1. Nb5B6 in Cmmm, (011)-oriented top face, current direction [100], single-crystalline, specularity p = 0, a axis shorter than b: r²SCAN + a Boltzmann size-effect model (remark: not checked against measurements; its bulk resistivity comes from a calculation that missed its lab check) electrical resistivity at T = 295 K for a square cross-section interconnect line with 5 nm width 31.8 μΩ-cm, electrical resistivity at T = 295 K for a square cross-section interconnect line with 10 nm width 21.2 μΩ-cm, electrical resistivity at T = 295 K for a square cross-section interconnect line with 20 nm width 15.8 μΩ-cm
2. YCoGe2 in Cmcm, (100) surface orientation, [001] transport direction, no grain boundaries, purely diffuse surface scattering: r²SCAN + a Boltzmann size-effect model (remark: not checked against measurements; its bulk resistivity comes from a calculation that missed its lab check) electrical resistivity at T = 295 K for a square cross-section interconnect line with 5 nm width 26.1 μΩ-cm, electrical resistivity at T = 295 K for a square cross-section interconnect line with 10 nm width 20.2 μΩ-cm, electrical resistivity at T = 295 K for a square cross-section interconnect line with 20 nm width 17.1 μΩ-cm
3. YCoSi2 in Cmcm, single-crystalline, specularity parameter p = 0, average over crystal orientations: r²SCAN + a Boltzmann size-effect model (remark: not checked against measurements; its bulk resistivity comes from a calculation that missed its lab check) electrical resistivity at T = 295 K for a square cross-section interconnect line with 5 nm width 74.8 μΩ-cm, electrical resistivity at T = 295 K for a square cross-section interconnect line with 10 nm width 55.0 μΩ-cm, electrical resistivity at T = 295 K for a square cross-section interconnect line with 20 nm width 45.3 μΩ-cm, electrical resistivity at T = 295 K for a square cross-section interconnect line with 50 nm width 40.0 μΩ-cm
4. hexagonal Laves phase YOs2, single-crystalline, specularity parameter p = 0, average over crystal orientations: RPBE + a Boltzmann size-effect model (remark: not checked against measurements; its bulk resistivity comes from a calculation that missed its lab check; the phonons aren't converged; the lattice has imaginary phonons at 295 K in one or more functionals; the mean free path is too short for Boltzmann transport to be reliable) electrical resistivity at T = 295 K for a square cross-section interconnect line with 5 nm width 120 μΩ-cm, electrical resistivity at T = 295 K for a square cross-section interconnect line with 10 nm width 108 μΩ-cm, electrical resistivity at T = 295 K for a square cross-section interconnect line with 20 nm width 102 μΩ-cm, electrical resistivity at T = 295 K for a square cross-section interconnect line with 50 nm width 98.7 μΩ-cm
5. CaAu2 in Imma, (111) surface orientation, [1-10] transport direction, no grain boundaries, purely diffuse surface scattering: r²SCAN + a Boltzmann size-effect model (remark: not checked against measurements; its bulk resistivity comes from a calculation that missed its lab check) electrical resistivity at T = 295 K for a square cross-section interconnect line with 5 nm width 58.4 μΩ-cm, electrical resistivity at T = 295 K for a square cross-section interconnect line with 10 nm width 36.4 μΩ-cm, electrical resistivity at T = 295 K for a square cross-section interconnect line with 20 nm width 25.3 μΩ-cm
6. monoclinic CoGe in C2/m, (111) top surface, current along [1-10], single crystal with fully diffuse surfaces: r²SCAN + a Boltzmann size-effect model (remark: not checked against measurements; its bulk resistivity comes from a calculation that missed its lab check) electrical resistivity at T = 295 K for a square cross-section interconnect line with 5 nm width 130 μΩ-cm, electrical resistivity at T = 295 K for a square cross-section interconnect line with 10 nm width 87.1 μΩ-cm, electrical resistivity at T = 295 K for a square cross-section interconnect line with 20 nm width 65.6 μΩ-cm
7. TaIr in Pmma, (101) top surface, current along [010], single crystal with fully diffuse surfaces: PBEsol + a Boltzmann size-effect model (remark: not checked against measurements; its bulk resistivity comes from a calculation that missed its lab check; the lattice has imaginary phonons at 295 K in one or more functionals) electrical resistivity at T = 295 K for a square cross-section interconnect line with 5 nm width 33.1 μΩ-cm, electrical resistivity at T = 295 K for a square cross-section interconnect line with 10 nm width 29.2 μΩ-cm, electrical resistivity at T = 295 K for a square cross-section interconnect line with 20 nm width 27.2 μΩ-cm